At the r2SCAN level, Ti4C3F (P6_3/mmc) shows a total magnetic moment per atom of 0.00 μB/atom.